CH4 on suspended monolayer hexagonal BN (associative (non-dissociative) adsorption at 0.74 nm⁻²) was studied in HSE06-D3//r²SCAN+rVV10 (remark: not checked against measurements), where its adsorption energy (negative if bound) equals -0.13 eV.
Within RPBE//rev-vdW-DF2, adsorbed cyclo-CH2CH2CH2CH2CH2 on the Si-terminated (210) surface of TiSi (indexed with b < c < a) (remark: the same calculation in rev-vdW-DF2 missed its lab check) is found to have an adsorption energy (negative if bound) of 0.23 eV and a formation energy (against CH4(g) and H2(g)) of 4.34 eV.
acetic acid adsorbed on TiN(111), with a full layer of O in the places of the next N (associative (non-dissociative) adsorption at 1.08 nm⁻²) was studied in r²SCAN+rVV10 (remark: not checked against measurements; an idealized termination; at best metastable, as a reacted form is lower in r2SCAN+rVV10; a bond of the surface opens), where its adsorption energy (negative if bound) equals -0.83 eV.
Within HSE06-D3//r²SCAN+rVV10, iPrOH adsorbed on β-Si3N4(0001) with 6.0 NH2 and 6.0 NH per nm² (associative (non-dissociative) adsorption at 0.67 nm⁻²) (remark: not checked against measurements) is found to have an adsorption energy (negative if bound) of -0.58 eV.
Within RPBE-D3//r²SCAN+rVV10, H2O adsorbed on chlorinated α-Al2O3(0001), with 5.1 terminal Cl and 5.1 bridging OH per nm² (associative (non-dissociative) adsorption at 0.73 nm⁻²) (remark: not checked against measurements) is found to have an adsorption energy (negative if bound) of -0.60 eV.
SiMe3F adsorbed on bare Ru(0001) (associative (non-dissociative) adsorption at 0.99 nm⁻²) was studied in vdW-DF2 (remark: the same calculation in r2SCAN+rVV10 missed its lab check; at best metastable, as a reacted form is lower in r2SCAN+rVV10), where its adsorption energy (negative if bound) equals -0.42 eV.
Within optB88-vdW//rev-vdW-DF2, TiBr4* on TiSi2(131) (C54 phase, Si/Ti termination, cell with a < b < c) (remark: the same calculation in rev-vdW-DF2 missed its lab check; some starts fell apart, so it may be short-lived) is found to have an adsorption energy (negative if bound) of -3.51 eV and a formation energy (against Ti(s), HBr(g) and H2(g)) of -8.67 eV.
O2 adsorbed on a bare RuAl(110) slab (associative (non-dissociative) adsorption at 1.00 nm⁻²) was studied in r²SCAN+rVV10 (remark: this method missed its lab check; at best metastable, as a reacted form is lower in r2SCAN+rVV10), where its adsorption energy (negative if bound) equals -2.13 eV.
AlCl* on Mo(321) was studied in RPBE//rev-vdW-DF2 (remark: the same calculation in rev-vdW-DF2 missed its lab check), where its adsorption energy (negative if bound) equals -3.00 eV and its formation energy (against Al(s), HCl(g) and H2(g)) equals -2.66 eV.
CH4 on a hydroxylated hexagonal La2O3(0001) slab with 10.0 surface OH per nm² (associative (non-dissociative) adsorption at 0.83 nm⁻²) was studied in r²SCAN+rVV10 (remark: not checked against measurements; one of several forms of this termination; the surface is metastable, as it has a lower form), where its adsorption energy (negative if bound) equals -0.23 eV.
CH2CO on Ni-terminated δ-Ni2Si(100), axes b < a < c was studied in rev-vdW-DF2 (remark: this method missed its lab check), where its adsorption energy (negative if bound) equals -1.41 eV and its formation energy (against CH4(g), H2O(g) and H2(g)) equals 2.45 eV.
TaI5/TaSi2(10-12) (Si-terminated) was studied in RPBE//rev-vdW-DF2 (remark: the same calculation in rev-vdW-DF2 missed its lab check; some starts fell apart, so it may be short-lived), where its adsorption energy (negative if bound) equals -0.81 eV and its formation energy (against Ta(s), HI(g) and H2(g)) equals -3.96 eV.
O2 on amorphous SiO2 with 2.1 trimethylsiloxy (OSiMe3) and 2.1 OH groups per nm² (associative (non-dissociative) adsorption at 0.69 nm⁻²) was studied in ωB97M-V//r²SCAN+rVV10 (remark: not checked against measurements; one small patch, and a learned potential made the glass; the surface is metastable, as it has a lower form; at best metastable, as a reacted form is lower in r2SCAN+rVV10), where its adsorption energy (negative if bound) equals -0.18 eV.
Within ωB97M-V//r²SCAN+rVV10, Si(100)-(2×1) with one OH and one H on each dimer (OH all on the same side of the row) and adsorbed BH3 (associative (non-dissociative) adsorption at 0.85 nm⁻²) (remark: not checked against measurements; counts from the monomer, though the vapour can be largely dimers) is found to have an adsorption energy (negative if bound) of -1.13 eV.
Within HSE06-D3//r²SCAN+rVV10, OH adsorbed on hydroxylated bixbyite Y2O3(111), with 3.1 bridging OH per nm² (associative (non-dissociative) adsorption at 0.52 nm⁻²) (remark: not checked against measurements; the program warned about an electronic state; the gap nearly closes, so it's sensitive to the cell and method) is found to have an adsorption energy (negative if bound) of -1.15 eV.
Within rev-vdW-DF2, MoO2Br2 adsorbed on Mo/N-terminated β-Mo2N(001) (remark: this method missed its lab check) is found to have an adsorption energy (negative if bound) of -5.51 eV and a formation energy (against Mo(s), HBr(g), H2O(g) and H2(g)) of -6.14 eV.